Cs2MnBr4Cl2 in I4/mmm was studied in r²SCAN+U+rVV10, where its formation energy equals -1.5 eV atom⁻¹.